DFT results

compound & space group & functional & remark & static k value (at 0 K) \\
\hline
barium cerium oxide BaCeO$_{3}$ & Pnma & DFT (LDA) & - & 25.5 \\
anatase-type SnO$_{2}$ & I4$_{1}$/amd & r²SCAN+rVV10 with PBEsol's Born charges and ε∞ & this method missed its lab check & 9.2 \\
LaYbO$_{3}$ perovskite & - & DFT-PBEsol & - & 32.6 \\
orthorhombic LaScO3 & Pnma & DFT (LDA) & - & 29.7 \\
orthorhombic CaZrO3 & Pnma & DFT (LDA) & - & 36.2 \\
Ruddlesden–Popper Sr3Ti2O7 & I4/mmm & r²SCAN+rVV10 with PBEsol's Born charges and ε∞ & this method missed its lab check & 101.0 \\
cubic KTaO$_{3}$ & - & DFT-PBEsol & the same calculation in r2SCAN+rVV10 missed its lab check; the soft mode is very sensitive to the pseudopotentials & 331.0 \\
orthorhombic CdSnO$_{3}$ & - & DFT-PBEsol & a very soft mode makes the permittivity uncertain along one axis; the gap is narrow, which makes responses unsure & 46.9 \\
barium zirconium oxide BaZrO$_{3}$ & I4/mcm & DFT-PBEsol & its symmetry isn't settled & 56.4 \\
bismuth scandium oxide BiScO$_{3}$ & R3c & r²SCAN+rVV10 with PBEsol's Born charges and ε∞ & not checked against measurements; the cell is polar, so this may be a frozen ferroelectric's response & 42.5 \\
Ruddlesden-Popper Ba$_{2}$SnO$_{4}$ & - & r²SCAN+rVV10 with PBEsol's Born charges and ε∞ & - & 17.1 \\
samarium scandium oxide SmScO$_{3}$ & Pnma & r²SCAN+rVV10 with PBEsol's Born charges and ε∞ & - & 24.0 \\
barium titanium oxide Ba$_{3}$Ti$_{2}$O$_{7}$ & Fmm2 & r²SCAN+rVV10 with PBEsol's Born charges and ε∞ & this method missed its lab check; functionals disagree over twofold along one direction; functionals disagree on how polar it is; the cell is polar, so this may be a frozen ferroelectric's response & 47.5 \\
lanthanum aluminum oxide LaAlO$_{3}$ & Imma & DFT-PBEsol & - & 26.7 \\
barium tin oxide Ba$_{3}$Sn$_{2}$O$_{7}$ & I4/mmm & DFT (LDA) & - & 18.6 \\
silver tantalum oxide AgTaO$_{3}$ & R$\bar{3}$c & DFT-PBEsol & the same calculation in r2SCAN+rVV10 missed its lab check; the soft mode is very sensitive to the pseudopotentials & 349.0 \\
rutile (TiO$_{2}$) & - & r²SCAN+rVV10 with PBEsol's Born charges and ε∞ & this method missed its lab check; functionals disagree over twofold along one direction; undoped rutile TiO2 comes out much too soft & 327.0 \\
calcium titanium oxide Ca$_{4}$Ti$_{3}$O$_{10}$ & P2$_{1}$/c & DFT-PBEsol & the same calculation in r2SCAN+rVV10 missed its lab check; the Ruddlesden-Popper cell can't hold tilts that may lower it & 160.0 \\
rhombohedral BiAlO$_{3}$ & R3c & r²SCAN+rVV10 with PBEsol's Born charges and ε∞ & not checked against measurements; the cell is polar, so this may be a frozen ferroelectric's response & 53.8 \\
orthorhombic GdAlO$_{3}$ & - & r²SCAN+rVV10 with PBEsol's Born charges and ε∞ & - & 17.6 \\
strontium hafnium oxide Sr$_{2}$HfO$_{4}$ & P4$_{2}$/ncm & DFT-PBEsol & - & 20.7 \\
orthorhombic CaHfO$_{3}$ & - & DFT-PBEsol & - & 30.6 \\
rubidium tantalum oxide RbTaO$_{3}$ & Amm2 & r²SCAN+rVV10 with PBEsol's Born charges and ε∞ & this method missed its lab check; a very soft mode makes the permittivity uncertain along one axis; functionals disagree over twofold along one direction; functionals disagree on whether it's polar; the cell is polar, so this may be a frozen ferroelectric's response; one mode may be slightly unstable; the soft mode is very sensitive to the pseudopotentials & 2040.0 \\
orthorhombic perovskite NdLuO$_{3}$ & - & r²SCAN+rVV10 with PBEsol's Born charges and ε∞ & - & 24.5 \\
rhombohedral BaTiO$_{3}$ & - & DFT (LDA) & the same calculation in r2SCAN+rVV10 missed its lab check; the cell is polar, so this may be a frozen ferroelectric's response & 89.6 \\